DFT results

Q: What does r2SCAN give for RhBiSr2O6 (C2/m, #12)?
A: The atomic volume is 13.5 A^3/atom.